reactant adduct in the vapor-phase ligand-exchange step InF₃ + SiH(CH₃)₃ → InHF₂ + SiF(CH₃)₃, singlet state / ωB97M-V//ωB97X-D3(BJ) (remark: not checked against measurements) / H(298 K) − ΣH(free reactants, 298 K): -67.3 kJ mol⁻¹
product complex of the gas-phase protolysis W((CH3)3CN)2(N(CH3)2)2 + N2H4 → W((CH3)3CN)2(N(CH3)2)(NH2NH) + HN(CH3)2, singlet state / PW6B95-D3(BJ)//ωB97X-D3(BJ) (remark: not checked against measurements) / H(298 K) − ΣH(free reactants, 298 K): -35.4 kJ mol⁻¹